{"compound": "(01-12)-oriented CrYF6 surface", "space_group": "R-3, no. 148", "method": "DFT (r2SCAN)", "energy of adsorption of CO using the density functional chosen for this attempt [eV]": -0.61, "bond length of adsorbed CO [Å]": 1.119}
{"compound": "KBe6I13", "space_group": "R-3", "system": "(11-20) surface", "method": "r²SCAN+rVV10", "energy of adsorption of CO using the density functional chosen for this attempt [eV]": -0.10}
{"compound": "(11-20)-oriented Sc6NaSiBr12 surface", "space_group": "R-3, no. 148", "method": "DFT (r2SCAN)", "energy of adsorption of CO using the density functional chosen for this attempt [eV]": -0.70, "bond length of adsorbed CO [Å]": 1.129}
{"compound": "AlCrF6", "space_group": "R-3", "system": "(01-12) surface", "method": "DFT (r2SCAN)", "energy of adsorption of CO using the density functional chosen for this attempt [eV]": -0.72, "bond length of adsorbed CO [Å]": 1.118}
{"compound": "(100)-oriented CoMg4LiF12 surface", "space_group": "P21, no. 4", "method": "DFT (r2SCAN)", "energy of adsorption of CO using the density functional chosen for this attempt [eV]": -0.55, "bond length of adsorbed CO [Å]": 1.119}
{"compound": "(110)-oriented AgMg3PdP3O12 surface", "space_group": "C2/c, no. 15", "system": "slab: large", "method": "r²SCAN+rVV10", "energy of adsorption of CO using the density functional chosen for this attempt [eV]": -1.12}
{"compound": "LuF3", "space_group": "Pnma", "system": "(010) surface", "method": "DFT (r2SCAN)", "energy of adsorption of CO using the density functional chosen for this attempt [eV]": -0.37}
{"compound": "(10-110)-oriented Cr2AlY2F15 surface", "space_group": "R-3c, no. 167", "method": "DFT (r2SCAN)", "energy of adsorption of CO using the density functional chosen for this attempt [eV]": -1.11, "bond length of adsorbed CO [Å]": 1.118}